Computed values

cubic Y2O3, Y-site Fe (Fe_Y), charge 0, spin 5/2, on the Y site with 6 O at a mean 2.28 Å, about S6 symmetry, nucleus: Fe with 6 O at 2.12 to 2.13 Å, part of the defect and with the most spin by HSE06 (remark: transition-metal guests' couplings missed their lab check; the orbital term is left out, and may be large) → principal value of A(⁵⁷Fe) closest to zero -21.0 MHz, intermediate-magnitude eigenvalue of the iron-57 hyperfine A-tensor -21.0 MHz, ⁵⁷Fe HFC tensor eigenvalue of greatest magnitude -21.2 MHz, core-polarization contribution to the ⁵⁷Fe isotropic hyperfine coupling constant -30.3 MHz